Relaxed structures from a DFT study of Y on Ga's site in Ga3AlP4 (P-43m)

They can include metastable forms and reference structures, such as a clean host or a free molecule. Learned potentials proposed many of the starting structures, and made any amorphous part.

A periodic cell (Al6Ga17P24Y), relaxed in r2SCAN with forces of up to 0.15 eV/Å left:
48
Lattice="-5.4595 -5.4595 5.4595 -5.4595 5.4595 5.4595 -5.4595 0 -10.9189" pbc="T T T"
P -6.976 1.181 -6.672
Ga -8.144 -2.739 -5.485
Al -5.46 -0.058 -5.412
Ga -8.235 2.718 -5.431
P -9.411 -4.266 -4.237
P -4.084 1.347 -4.096
P -9.572 1.359 -4.072
P -6.82 -1.399 -4.048
Y -10.924 -2.692 -2.717
Ga -5.455 -2.727 -2.679
Ga -2.728 -0.015 -2.731
Ga -8.127 0.054 -2.723
Ga -10.919 2.729 -2.729
P -12.263 1.359 -1.383
P -6.774 1.404 -1.365
P -9.55 4.085 -1.364
P -4.09 -1.358 -1.347
P -9.372 -1.189 -1.182
Al -5.454 0.003 0.004
Ga -8.185 2.725 -0.005
Ga -8.135 -2.735 0.06
Al -10.901 0.059 0.052
P -12.253 -1.396 1.338
P -6.824 4.101 1.347
P -6.798 -1.349 1.401
P -9.549 1.412 1.407
P -4.086 1.359 1.354
Ga -10.892 -2.724 2.702
Ga -13.597 -0.061 2.729
Ga -2.782 -0.063 2.728
Ga -8.184 0.016 2.73
Ga -5.456 2.736 2.68
Ga -5.479 -2.729 2.755
P -6.831 -4.113 4.092
P -4.123 -1.398 4.12
P -9.574 -1.346 4.058
P -12.288 1.356 4.104
P -6.82 1.413 4.051
P -4.092 4.065 4.051
Ga -8.237 -2.735 5.396
Al -5.471 0.058 5.407
Al -5.457 5.405 5.415
Al -10.922 0.003 5.456
Ga -8.188 2.725 5.461
P -6.995 -1.195 6.64
P -9.596 1.401 6.822
P -6.825 4.085 6.824
Ga -8.242 0.052 8.179

A periodic cell (Al6Ga17P24Y, charge +2), relaxed in r2SCAN with forces of up to 0.17 eV/Å left:
48
Lattice="-5.4595 -5.4595 5.4595 -5.4595 5.4595 5.4595 -5.4595 0 -10.9189" pbc="T T T"
P -6.987 1.095 -6.572
Ga -8.168 -2.744 -5.461
Al -10.879 5.424 -5.49
Ga -8.206 2.74 -5.402
Al -5.415 -0.119 -5.35
P -9.481 -4.192 -4.151
P -4.077 1.342 -4.083
P -9.556 1.35 -4.053
P -12.254 4.076 -4.112
P -6.832 -1.443 -4.023
Y -11.304 -2.688 -2.83
Ga -8.165 -0.016 -2.704
Ga -2.718 -0.033 -2.735
Ga -10.918 2.743 -2.714
Ga -5.459 2.678 -2.745
P -14.972 -1.398 -1.4
P -4.093 -1.369 -1.368
P -12.262 1.352 -1.373
P -6.807 1.356 -1.355
P -9.54 4.065 -1.353
P -9.519 -1.34 -1.31
Ga -8.187 -2.747 0.011
Al -10.886 0.011 0.021
Al -5.449 -0.017 -0.004
Ga -8.175 2.71 -0.005
P -12.257 -1.378 1.374
P -6.83 -1.357 1.354
P -9.549 1.382 1.379
P -4.068 1.352 1.361
P -6.82 4.082 1.355
Ga -5.511 -2.721 2.711
Ga -2.742 -0.08 2.704
Ga -13.629 -0.034 2.746
Ga -8.179 0.005 2.701
Ga -5.43 2.745 2.679
Ga -10.916 2.683 2.78
P -9.585 -1.336 4.037
P -6.839 1.421 4.028
P -6.806 -4.124 4.078
P -4.107 -1.417 4.085
P -12.3 1.337 4.116
Al -5.376 0.103 5.343
Ga -8.238 -2.79 5.357
Ga -8.174 2.74 5.45
Al -10.927 -0.006 5.455
P -7.127 -1.003 6.431
P -9.6 1.424 6.788
Ga -8.258 0.102 8.196

A periodic cell (Al6Ga17P24Y, charge -2), relaxed in r2SCAN with forces of up to 0.16 eV/Å left:
48
Lattice="-5.4595 -5.4595 5.4595 -5.4595 5.4595 5.4595 -5.4595 0 -10.9189" pbc="T T T"
P -9.555 -1.396 -6.812
P -6.951 1.182 -6.652
Ga -8.133 -2.767 -5.503
Al -5.443 -0.073 -5.405
Ga -8.236 2.692 -5.431
P -9.441 -4.235 -4.25
P -6.806 -1.431 -4.061
P -9.576 1.342 -4.07
P -4.079 1.343 -4.102
P -12.257 4.076 -4.111
Y -10.937 -2.686 -2.703
Ga -8.128 0.02 -2.728
Ga -2.725 -0.021 -2.738
Ga -10.914 2.707 -2.733
P -4.087 -1.352 -1.354
P -12.249 1.334 -1.397
P -6.772 1.39 -1.372
P -9.554 4.075 -1.366
P -9.369 -1.214 -1.165
Al -5.441 -0.001 -0.002
Ga -8.181 2.726 -0.012
Ga -8.116 -2.744 0.059
Al -10.894 0.049 0.053
P -12.268 -1.391 1.333
P -4.068 1.348 1.348
P -6.818 4.11 1.34
P -6.768 -1.351 1.403
P -9.536 1.4 1.399
Ga -10.901 -2.724 2.682
Ga -2.744 -0.055 2.721
Ga -13.624 -0.041 2.715
Ga -8.176 -0.006 2.719
Ga -5.452 2.731 2.66
Ga -5.452 -2.734 2.755
Ga -10.901 2.716 2.78
P -9.584 -1.348 4.045
P -6.814 1.408 4.036
P -4.083 4.043 4.046
P -6.817 -4.119 4.079
P -12.283 1.34 4.097
Ga -8.231 -2.744 5.377
Al -10.916 -0.005 5.446
Al -5.455 0.055 5.382
Ga -8.17 2.734 5.446
Al -5.448 5.4 5.393
P -6.967 -1.217 6.597
P -9.576 1.39 6.806
Ga -8.219 0.019 8.151

A periodic cell (Al6Ga17P24Y, charge -2, atomic moments summing to 0.6 μB), relaxed in r2SCAN with forces of up to 0.17 eV/Å left:
48
Lattice="-5.4595 -5.4595 5.4595 -5.4595 5.4595 5.4595 -5.4595 0 -10.9189" pbc="T T T"
P -9.579 -1.402 -6.793
P -7.002 1.186 -6.652
Ga -8.126 -2.743 -5.496
Al -5.459 -0.049 -5.418
Ga -8.255 2.721 -5.418
P -9.419 -4.216 -4.23
P -6.807 -1.405 -4.058
P -9.587 1.349 -4.06
P -4.083 1.352 -4.101
P -12.277 4.092 -4.094
Y -10.95 -2.7 -2.676
Ga -5.445 -2.735 -2.681
Ga -8.126 0.039 -2.73
Ga -2.731 -0.014 -2.734
Ga -10.92 2.726 -2.726
P -12.251 1.341 -1.396
P -6.772 1.405 -1.368
P -9.557 4.095 -1.366
P -4.092 -1.352 -1.345
P -9.355 -1.208 -1.185
Al -10.89 0.042 0.032
Al -5.452 0.012 0.003
Ga -8.183 2.733 -0.013
Ga -8.115 -2.736 0.067
P -12.259 -1.389 1.326
P -6.824 4.106 1.347
P -6.78 -1.34 1.408
P -9.543 1.405 1.394
P -4.087 1.362 1.355
Ga -10.898 -2.719 2.695
Ga -2.782 -0.064 2.727
Ga -13.609 -0.047 2.717
Ga -8.181 0.02 2.728
Ga -5.462 2.734 2.686
Ga -5.472 -2.732 2.758
P -9.587 -1.337 4.05
P -6.834 -4.114 4.089
P -12.285 1.355 4.102
P -6.818 1.404 4.064
P -4.101 4.07 4.066
Ga -8.247 -2.738 5.381
Al -5.47 0.035 5.424
Al -5.454 5.426 5.429
Al -10.923 0.006 5.453
Ga -8.183 2.732 5.462
P -6.996 -1.224 6.641
P -9.595 1.401 6.815
Ga -8.238 0.037 8.171

A periodic cell (Al6Ga17P24Y, charge -1, atomic moments summing to 0.3 μB), relaxed in r2SCAN with forces of up to 0.14 eV/Å left:
48
Lattice="-5.4595 -5.4595 5.4595 -5.4595 5.4595 5.4595 -5.4595 0 -10.9189" pbc="T T T"
P -6.97 1.187 -6.659
Ga -8.142 -2.748 -5.488
Al -5.455 -0.06 -5.408
Ga -8.239 2.711 -5.428
P -9.43 -4.246 -4.241
P -6.813 -1.41 -4.051
P -9.575 1.355 -4.067
P -4.084 1.351 -4.098
Y -10.932 -2.69 -2.703
Ga -5.452 -2.732 -2.675
Ga -8.129 0.04 -2.723
Ga -2.73 -0.014 -2.732
Ga -10.919 2.722 -2.729
P -12.261 1.354 -1.388
P -6.778 1.402 -1.367
P -9.554 4.084 -1.362
P -4.093 -1.348 -1.347
P -9.377 -1.194 -1.171
Al -5.453 0.007 0.004
Ga -8.186 2.731 -0.005
Ga -8.13 -2.732 0.059
Al -10.903 0.061 0.055
P -12.259 -1.392 1.339
P -6.824 4.11 1.348
P -6.79 -1.342 1.405
P -9.547 1.411 1.406
P -4.082 1.355 1.356
Ga -10.895 -2.72 2.697
Ga -2.77 -0.057 2.731
Ga -13.613 -0.048 2.721
Ga -8.185 0.011 2.73
Ga -5.458 2.734 2.675
Ga -5.476 -2.726 2.759
P -6.829 -4.114 4.092
P -4.117 -1.397 4.118
P -9.581 -1.341 4.059
P -12.29 1.35 4.103
P -6.821 1.412 4.051
P -4.096 4.058 4.054
Ga -8.237 -2.735 5.395
Al -5.467 0.058 5.403
Al -5.459 5.406 5.411
Al -10.922 0.004 5.456
Ga -8.187 2.732 5.457
P -6.984 -1.203 6.63
P -9.592 1.402 6.821
P -6.82 4.082 6.82
Ga -8.239 0.041 8.173

A periodic cell (Al6Ga17P24Y, charge +1, atomic moments summing to 0.6 μB), relaxed in r2SCAN with forces of up to 0.15 eV/Å left:
48
Lattice="-5.4595 -5.4595 5.4595 -5.4595 5.4595 5.4595 -5.4595 0 -10.9189" pbc="T T T"
P -6.922 1.234 -6.758
Ga -8.154 -2.732 -5.528
Ga -8.217 2.715 -5.477
Al -5.477 -0.046 -5.444
P -9.403 -4.318 -4.32
P -6.841 -1.4 -4.079
P -4.098 1.343 -4.106
P -9.569 1.36 -4.106
Ga -8.112 0.091 -2.77
Ga -10.911 2.74 -2.76
Y -10.664 -2.682 -2.658
Ga -5.467 -2.717 -2.695
Ga -2.733 -0.021 -2.743
P -4.095 -1.364 -1.366
P -12.266 1.357 -1.422
P -6.775 1.415 -1.363
P -9.559 4.082 -1.375
P -9.272 -1.044 -1.054
Al -5.45 -0.001 -0.014
Ga -8.19 2.735 -0.01
Ga -8.119 -2.77 0.075
Al -10.964 0.101 0.082
P -12.259 -1.411 1.335
P -4.086 1.349 1.334
P -6.825 4.094 1.348
P -6.787 -1.343 1.399
P -9.542 1.419 1.41
Ga -5.457 -2.756 2.737
Ga -10.875 -2.72 2.708
Ga -13.614 -0.071 2.715
Ga -8.19 0.006 2.732
Ga -2.762 -0.047 2.695
Ga -5.46 2.703 2.67
P -4.095 4.042 4.022
P -6.834 -4.114 4.068
P -9.556 -1.356 4.076
P -4.113 -1.383 4.085
P -12.298 1.352 4.08
P -6.828 1.389 4.058
Ga -8.204 -2.746 5.415
Al -10.927 -0.01 5.447
Al -5.48 0.025 5.411
Ga -8.2 2.714 5.445
Al -5.491 5.372 5.364
P -6.902 -1.294 6.716
P -9.578 1.371 6.803
P -6.833 4.071 6.798
Ga -8.223 0.007 8.155

A periodic cell (Al12Ga35P48Y), relaxed in r2SCAN:
96
Lattice="5.4595 10.9189 5.4595 5.4595 5.4595 -10.9189 -5.4595 10.9189 -5.4595" pbc="T T T"
Ga -0.001 13.647 -13.648
P 1.364 15.017 -12.283
Ga 2.725 13.643 -10.92
Al -0.015 16.328 -10.873
Al 5.46 16.371 -10.915
Ga 2.774 19.111 -10.876
P 3.948 9.703 -9.694
P 1.334 12.307 -9.568
P 4.092 15.007 -9.556
P 1.361 17.741 -9.561
P 6.82 17.74 -9.554
P -1.378 14.987 -9.52
P 4.12 20.477 -9.53
Y 5.467 8.165 -8.179
Ga -2.722 10.925 -8.194
Ga 2.679 10.965 -8.191
Ga 0.001 13.648 -8.192
Ga 5.459 13.639 -8.189
Ga 2.729 16.376 -8.191
Ga 0.001 19.107 -8.189
Ga 5.458 19.1 -8.188
Ga 2.727 21.838 -8.187
Ga 8.184 21.837 -8.187
P -1.323 12.271 -6.85
P 1.362 9.551 -6.824
P 4.093 12.278 -6.818
P 1.366 15.008 -6.833
P 6.823 15.009 -6.827
P 4.095 17.737 -6.825
P 9.553 17.741 -6.822
P 1.365 20.472 -6.824
P 6.795 20.474 -6.849
P 4.092 23.203 -6.823
P 3.923 6.664 -6.658
P 6.979 9.721 -6.675
Al 0.004 10.911 -5.457
Ga -2.675 13.644 -5.517
Ga 2.727 13.648 -5.459
Ga 8.19 13.645 -5.458
Al 0.004 16.366 -5.472
Al 5.453 16.366 -5.46
Ga 2.732 19.103 -5.462
Ga 8.144 19.11 -5.5
Al 5.452 21.833 -5.464
Al -0.012 5.459 -5.447
Ga 2.673 8.184 -5.399
Al 5.469 10.96 -5.408
P -3.933 12.126 -4.267
P 1.329 6.814 -4.056
P -1.335 9.528 -4.103
P 4.088 9.557 -4.089
P 1.36 12.284 -4.098
P 6.818 12.32 -4.058
P -1.362 15.013 -4.101
P 4.089 15.008 -4.091
P 9.549 15.016 -4.095
P 1.364 17.73 -4.116
P 6.813 17.739 -4.101
P 4.094 20.471 -4.098
Ga 0.023 19.108 -2.757
Ga 2.729 5.458 -2.723
Ga -0.007 8.188 -2.722
Ga -2.683 10.872 -2.735
Ga 2.716 10.914 -2.725
Ga 0.001 13.646 -2.729
Ga 5.432 13.646 -2.702
Ga 8.13 16.327 -2.725
Ga -2.672 16.43 -2.73
Ga 2.729 16.379 -2.735
Ga 5.454 19.104 -2.728
P 1.363 4.094 -1.368
P -1.375 6.847 -1.383
P 4.099 6.824 -1.364
P 1.357 9.55 -1.363
P -1.361 12.279 -1.362
P 4.079 12.269 -1.357
P 1.366 15.015 -1.369
P 4.092 17.738 -1.362
P -1.321 17.777 -1.365
P 1.38 20.45 -1.406
P 6.782 14.99 -1.346
Al -0.011 5.494 -0.041
Ga 2.729 8.187 -0.004
Al 5.457 10.913 -0.001
Ga 2.723 13.643 0.002
Ga 8.186 13.645 0.004
Al 0.006 16.375 0
Ga 2.73 19.106 -0.002
Al 0.008 21.785 -0.049
P 1.365 6.82 1.357
P 4.094 9.551 1.359
P 6.819 12.28 1.361
P 4.083 15.011 1.368
P 1.363 17.744 1.362
Ga 2.731 10.915 2.728
Ga 5.457 13.646 2.728

A periodic cell (Al12Ga35P48Y, charge -1, atomic moments summing to 0.3 μB), relaxed in r2SCAN:
96
Lattice="5.4595 10.9189 5.4595 5.4595 5.4595 -10.9189 -5.4595 10.9189 -5.4595" pbc="T T T"
Ga 2.73 10.915 -13.643
Ga -0.002 13.648 -13.645
P 1.366 15.012 -12.28
Ga -2.732 13.643 -10.909
Ga 2.727 13.634 -10.918
Al -0.016 16.325 -10.886
Al 5.458 16.364 -10.915
Ga 2.777 19.107 -10.879
P 3.936 9.722 -9.713
P 1.33 12.308 -9.562
P 4.094 15.005 -9.554
P 1.358 17.739 -9.566
P 6.816 17.735 -9.552
P -1.374 14.993 -9.522
P 4.121 20.475 -9.529
Y 5.474 8.222 -8.18
Ga -2.715 10.922 -8.193
Ga 2.675 10.956 -8.186
Ga -0.003 13.649 -8.19
Ga 5.457 13.63 -8.188
Ga 2.725 16.369 -8.192
Ga 5.459 19.099 -8.184
Ga 2.727 21.835 -8.184
P 1.363 9.544 -6.817
P -1.32 12.273 -6.846
P 4.095 12.273 -6.816
P 1.363 15.007 -6.829
P 6.823 15.004 -6.827
P 4.096 17.733 -6.827
P 9.555 17.737 -6.816
P 1.359 20.466 -6.826
P 6.797 20.474 -6.845
P 4.094 23.206 -6.82
P 3.951 6.67 -6.688
P 6.996 9.741 -6.657
Ga -2.725 8.187 -5.462
Al 0.01 10.906 -5.46
Ga -2.684 13.622 -5.501
Ga 2.729 13.64 -5.462
Ga 8.194 13.636 -5.456
Al 0.001 16.363 -5.47
Al 5.453 16.359 -5.459
Ga 2.735 19.099 -5.464
Ga 8.145 19.104 -5.494
Al 5.453 21.83 -5.461
Al -0.016 5.456 -5.442
Ga 2.685 8.16 -5.412
Al 5.465 10.953 -5.403
P -3.954 12.125 -4.233
P 1.331 6.808 -4.056
P -1.321 9.525 -4.109
P 4.085 9.549 -4.097
P 1.364 12.281 -4.098
P 6.811 12.32 -4.053
P -1.357 15.008 -4.107
P 4.089 15.004 -4.09
P 9.549 15.014 -4.094
P 1.364 17.731 -4.115
P 6.815 17.729 -4.099
P 4.099 20.466 -4.097
Ga 0.027 19.108 -2.754
Ga 2.728 5.448 -2.718
Ga 0 8.181 -2.727
Ga 5.455 8.18 -2.734
Ga -2.681 10.858 -2.737
Ga 2.717 10.9 -2.724
Ga -0.001 13.638 -2.731
Ga 5.426 13.64 -2.693
Ga 8.137 16.317 -2.714
Ga -2.66 16.422 -2.732
Ga 2.73 16.375 -2.732
Ga 5.462 19.097 -2.727
P 1.363 4.085 -1.359
P 4.099 6.823 -1.363
P -1.367 6.851 -1.384
P 1.353 9.545 -1.36
P -1.36 12.274 -1.363
P 4.075 12.262 -1.355
P 1.362 15.01 -1.369
P 4.095 17.739 -1.363
P -1.313 17.777 -1.366
P 1.381 20.457 -1.401
P 6.773 14.986 -1.337
Al -0.006 5.491 -0.045
Ga 2.728 8.18 -0.003
Al 5.458 10.909 0.001
Ga 2.722 13.637 0.003
Al 0.008 16.372 0.003
Al 0.008 21.785 -0.034
P 1.366 6.816 1.359
P 4.096 9.547 1.357
P 6.817 12.28 1.366
P 4.085 15.005 1.368
P 1.365 17.747 1.365
Ga 2.736 10.909 2.731
Ga 5.455 13.642 2.736

A periodic cell (Al6Ga17P24Y, charge -1, net moment 1 μB), relaxed in HSE06 with forces of up to 0.18 eV/Å left:
48
Lattice="-5.4595 -5.4595 5.4595 -5.4595 5.4595 5.4595 -5.4595 0 -10.9189" pbc="T T T"
P -9.57 -1.397 -6.797
P -6.947 1.198 -6.673
Ga -8.145 -2.757 -5.483
Al -5.453 -0.054 -5.405
Ga -8.235 2.705 -5.435
P -9.452 -4.234 -4.226
P -6.817 -1.409 -4.055
P -9.578 1.354 -4.071
P -4.078 1.352 -4.098
P -12.27 4.094 -4.094
Y -10.93 -2.695 -2.703
Ga -5.455 -2.729 -2.676
Ga -8.134 0.041 -2.725
Ga -2.729 -0.02 -2.731
Ga -10.919 2.719 -2.728
P -12.258 1.35 -1.384
P -6.78 1.401 -1.365
P -9.56 4.093 -1.367
P -4.093 -1.351 -1.341
P -9.399 -1.206 -1.194
Ga -8.138 -2.728 0.048
Al -5.458 0.002 0.006
Ga -8.193 2.736 -0.01
Al -10.903 0.056 0.055
P -12.266 -1.392 1.336
P -6.823 4.108 1.342
P -6.793 -1.351 1.405
P -9.549 1.412 1.405
P -4.082 1.351 1.352
Ga -10.9 -2.722 2.693
Ga -2.765 -0.05 2.734
Ga -13.618 -0.041 2.718
Ga -8.185 0.011 2.729
Ga -5.458 2.734 2.675
Ga -5.472 -2.727 2.763
P -6.835 -4.109 4.094
P -9.579 -1.349 4.056
P -12.289 1.349 4.104
P -6.821 1.414 4.054
P -4.096 4.056 4.055
Ga -8.23 -2.727 5.407
Al -5.466 0.055 5.402
Al -5.459 5.413 5.408
Al -10.917 0.001 5.454
Ga -8.179 2.739 5.465
P -6.959 -1.215 6.652
P -9.588 1.399 6.821
Ga -8.234 0.038 8.175

A periodic cell (Al6Ga17P24Y, charge +1, net moment 1 μB), relaxed in HSE06:
48
Lattice="-5.4595 -5.4595 5.4595 -5.4595 5.4595 5.4595 -5.4595 0 -10.9189" pbc="T T T"
P -6.911 1.241 -6.765
Ga -8.165 -2.748 -5.522
Al -5.477 -0.048 -5.452
Ga -8.22 2.709 -5.481
P -9.448 -4.261 -4.259
P -6.829 -1.413 -4.091
P -4.101 1.326 -4.104
P -9.577 1.355 -4.113
Ga -8.1 0.087 -2.796
Ga -10.915 2.734 -2.76
Ga -5.463 -2.723 -2.694
Ga -2.726 -0.03 -2.742
Y -10.706 -2.627 -2.616
P -4.092 -1.369 -1.365
P -12.267 1.354 -1.421
P -6.778 1.406 -1.364
P -9.563 4.085 -1.382
P -9.237 -1.032 -1.039
Al -5.447 -0.005 -0.016
Ga -8.193 2.741 -0.02
Ga -8.114 -2.799 0.074
Al -10.971 0.096 0.08
P -12.264 -1.417 1.334
P -4.085 1.345 1.333
P -6.822 4.09 1.339
P -6.793 -1.343 1.39
P -9.54 1.413 1.397
Ga -5.462 -2.762 2.733
Ga -10.875 -2.725 2.701
Ga -13.623 -0.064 2.706
Ga -8.19 0.008 2.731
Ga -2.76 -0.05 2.7
Ga -5.455 2.71 2.668
P -4.097 4.052 4.032
P -6.834 -4.117 4.072
P -9.557 -1.361 4.071
P -4.119 -1.389 4.084
P -12.288 1.338 4.075
P -6.822 1.392 4.054
Ga -8.203 -2.746 5.415
Al -10.92 -0.013 5.446
Al -5.482 0.019 5.405
Ga -8.188 2.719 5.448
Al -5.476 5.392 5.383
P -6.9 -1.294 6.717
P -9.576 1.373 6.797
P -6.824 4.08 6.8
Ga -8.225 0.008 8.152

A periodic cell (Al6Ga17P24Y), relaxed in DD-RSH-CAM:
48
Lattice="-5.4595 -5.4595 5.4595 -5.4595 5.4595 5.4595 -5.4595 0 -10.9189" pbc="T T T"
P -6.952 1.191 -6.681
Ga -8.147 -2.744 -5.483
Al -5.459 -0.056 -5.41
Ga -8.231 2.715 -5.434
P -9.434 -4.256 -4.228
P -6.819 -1.398 -4.053
P -4.086 1.345 -4.101
P -9.578 1.355 -4.077
Y -10.924 -2.694 -2.718
Ga -5.457 -2.727 -2.679
Ga -2.728 -0.015 -2.731
Ga -8.131 0.052 -2.726
Ga -10.918 2.732 -2.729
P -12.257 1.355 -1.38
P -6.775 1.398 -1.358
P -9.556 4.093 -1.359
P -4.093 -1.354 -1.343
P -9.395 -1.196 -1.194
Al -5.453 0.003 0.004
Ga -8.187 2.729 -0.005
Ga -8.139 -2.732 0.053
Al -10.904 0.056 0.052
P -12.252 -1.393 1.335
P -6.82 4.106 1.342
P -6.796 -1.346 1.395
P -9.555 1.407 1.402
P -4.086 1.351 1.352
Ga -10.893 -2.727 2.704
Ga -13.603 -0.057 2.727
Ga -2.774 -0.061 2.73
Ga -8.186 0.016 2.729
Ga -5.456 2.735 2.679
Ga -5.479 -2.73 2.754
P -6.828 -4.115 4.099
P -4.124 -1.395 4.124
P -9.577 -1.344 4.064
P -12.286 1.351 4.106
P -6.817 1.408 4.056
P -4.094 4.065 4.055
Ga -8.233 -2.733 5.404
Al -5.469 0.056 5.408
Al -5.456 5.406 5.413
Al -10.921 0.003 5.455
Ga -8.185 2.729 5.461
P -6.973 -1.201 6.653
P -9.596 1.397 6.816
P -6.818 4.092 6.819
Ga -8.24 0.051 8.182

A periodic cell (Al6Ga17P24Y, charge -1, net moment 1 μB), relaxed in DD-RSH-CAM:
48
Lattice="-5.4595 -5.4595 5.4595 -5.4595 5.4595 5.4595 -5.4595 0 -10.9189" pbc="T T T"
P -9.574 -1.391 -6.797
P -6.95 1.192 -6.664
Ga -8.145 -2.752 -5.485
Al -5.454 -0.058 -5.404
Ga -8.236 2.708 -5.432
P -9.451 -4.239 -4.234
P -6.816 -1.407 -4.055
P -4.086 1.348 -4.101
P -9.58 1.351 -4.074
P -12.27 4.092 -4.101
Y -10.931 -2.694 -2.701
Ga -5.456 -2.731 -2.675
Ga -8.135 0.042 -2.725
Ga -2.729 -0.017 -2.731
Ga -10.919 2.721 -2.727
P -12.257 1.348 -1.381
P -6.778 1.397 -1.36
P -9.561 4.093 -1.361
P -4.097 -1.348 -1.342
P -9.397 -1.199 -1.181
Al -5.454 0.004 0.004
Ga -8.189 2.735 -0.008
Ga -8.137 -2.732 0.052
Al -10.904 0.06 0.058
P -12.261 -1.387 1.334
P -6.82 4.111 1.343
P -6.789 -1.343 1.399
P -4.083 1.35 1.351
P -9.549 1.41 1.403
Ga -10.9 -2.722 2.697
Ga -2.764 -0.053 2.73
Ga -13.62 -0.043 2.72
Ga -8.185 0.009 2.73
Ga -5.457 2.734 2.675
Ga -5.472 -2.727 2.759
P -6.828 -4.115 4.097
P -9.584 -1.342 4.063
P -12.289 1.346 4.106
P -6.82 1.411 4.055
P -4.095 4.06 4.056
Ga -8.231 -2.732 5.401
Al -5.465 0.058 5.4
Al -5.459 5.408 5.407
Al -10.921 0.003 5.455
Ga -8.182 2.738 5.461
P -6.96 -1.21 6.64
P -9.591 1.395 6.815
Ga -8.232 0.038 8.173

A periodic cell (Al6Ga17P24Y, charge +2), relaxed in DD-RSH-CAM:
48
Lattice="-5.4595 -5.4595 5.4595 -5.4595 5.4595 5.4595 -5.4595 0 -10.9189" pbc="T T T"
P -9.518 4.055 -6.851
P -6.97 1.101 -6.578
Ga -8.171 -2.754 -5.449
Ga -8.194 2.746 -5.399
Al -5.412 -0.119 -5.346
P -9.517 -4.168 -4.127
P -9.554 1.347 -4.055
P -4.08 1.341 -4.087
P -12.243 4.085 -4.118
P -6.827 -1.443 -4.026
Y -11.335 -2.683 -2.838
Ga -8.168 -0.026 -2.702
Ga -2.717 -0.034 -2.737
Ga -10.916 2.746 -2.712
Ga -5.455 2.676 -2.736
P -4.096 -1.363 -1.364
P -12.251 1.345 -1.364
P -6.807 1.348 -1.35
P -9.544 4.077 -1.352
P -9.552 -1.358 -1.338
Ga -8.201 -2.742 -0.002
Al -16.329 -0.029 -0.026
Al -10.877 0.006 0.017
Al -5.451 -0.02 -0.005
Ga -8.177 2.712 -0.007
P -6.829 -1.361 1.343
P -12.242 -1.367 1.378
P -4.074 1.344 1.354
P -9.554 1.38 1.374
P -6.817 4.082 1.352
Ga -5.504 -2.721 2.708
Ga -2.739 -0.076 2.698
Ga -13.635 -0.024 2.742
Ga -8.176 0.004 2.696
Ga -5.432 2.739 2.678
Ga -10.915 2.682 2.784
P -6.838 1.415 4.035
P -6.791 -4.134 4.079
P -4.1 -1.417 4.092
P -9.581 -1.324 4.052
P -12.298 1.333 4.123
Al -5.367 0.107 5.337
Ga -8.233 -2.804 5.354
Al -10.931 -0.006 5.462
Ga -8.172 2.745 5.451
P -7.127 -0.992 6.419
P -9.596 1.415 6.783
Ga -8.259 0.099 8.209

A periodic cell (Al6Ga17P24Y, charge -2), relaxed in DD-RSH-CAM:
48
Lattice="-5.4595 -5.4595 5.4595 -5.4595 5.4595 5.4595 -5.4595 0 -10.9189" pbc="T T T"
P -9.553 -1.394 -6.808
P -6.939 1.185 -6.654
Ga -8.133 -2.77 -5.5
Al -5.441 -0.07 -5.403
Ga -8.234 2.695 -5.436
P -9.463 -4.226 -4.25
P -6.806 -1.427 -4.063
P -9.576 1.336 -4.078
P -4.079 1.342 -4.106
P -12.251 4.085 -4.111
Y -10.932 -2.698 -2.69
Ga -8.134 0.02 -2.73
Ga -2.721 -0.026 -2.74
Ga -10.911 2.703 -2.734
P -12.245 1.329 -1.392
P -6.775 1.384 -1.368
P -9.559 4.085 -1.369
P -4.089 -1.35 -1.348
P -9.391 -1.212 -1.171
Ga -8.125 -2.743 0.047
Al -5.446 -0.004 -0.003
Ga -8.185 2.732 -0.019
Al -10.897 0.056 0.058
P -12.267 -1.386 1.328
P -4.071 1.341 1.341
P -6.813 4.108 1.333
P -6.773 -1.35 1.394
P -9.536 1.404 1.398
Ga -10.903 -2.725 2.682
Ga -2.742 -0.052 2.72
Ga -13.631 -0.033 2.708
Ga -8.176 -0.006 2.722
Ga -5.45 2.727 2.661
Ga -5.453 -2.731 2.755
Ga -10.905 2.717 2.781
P -6.814 1.407 4.044
P -4.084 4.046 4.045
P -6.816 -4.122 4.084
P -9.584 -1.349 4.053
P -12.284 1.332 4.098
Ga -8.222 -2.74 5.386
Al -10.912 -0.006 5.447
Al -5.452 0.053 5.379
Al -5.451 5.4 5.389
Ga -8.169 2.738 5.452
P -6.937 -1.229 6.613
P -9.575 1.385 6.805
Ga -8.212 0.015 8.154

A periodic cell (Al6Ga17P24Y, charge +1, net moment 1 μB), relaxed in DD-RSH-CAM:
48
Lattice="-5.4595 -5.4595 5.4595 -5.4595 5.4595 5.4595 -5.4595 0 -10.9189" pbc="T T T"
P -6.898 1.247 -6.771
Ga -8.167 -2.745 -5.524
Al -5.48 -0.047 -5.452
Ga -8.217 2.709 -5.483
P -9.452 -4.271 -4.27
P -6.831 -1.409 -4.092
P -4.106 1.324 -4.107
P -9.579 1.353 -4.117
Ga -8.103 0.088 -2.794
Ga -10.914 2.735 -2.76
Ga -5.465 -2.721 -2.693
Ga -2.728 -0.028 -2.743
Y -10.682 -2.634 -2.618
P -4.095 -1.365 -1.361
P -12.266 1.351 -1.419
P -6.776 1.405 -1.36
P -9.568 4.088 -1.377
P -9.249 -1.03 -1.038
Al -5.448 -0.004 -0.017
Ga -8.194 2.74 -0.018
Ga -8.117 -2.797 0.074
Al -10.973 0.099 0.082
P -12.262 -1.413 1.332
P -4.087 1.342 1.33
P -6.82 4.094 1.337
P -6.791 -1.34 1.387
P -9.544 1.412 1.397
Ga -5.46 -2.761 2.732
Ga -10.875 -2.724 2.704
Ga -13.625 -0.064 2.708
Ga -8.191 0.007 2.731
Ga -2.757 -0.046 2.699
Ga -5.456 2.708 2.668
P -4.099 4.052 4.032
P -6.832 -4.119 4.073
P -9.557 -1.357 4.078
P -4.121 -1.382 4.086
P -12.289 1.337 4.077
P -6.82 1.388 4.058
Ga -8.199 -2.745 5.419
Al -10.922 -0.013 5.445
Al -5.483 0.019 5.407
Ga -8.19 2.718 5.447
Al -5.482 5.387 5.377
P -6.884 -1.302 6.725
P -9.578 1.367 6.794
P -6.823 4.081 6.797
Ga -8.221 0.005 8.152
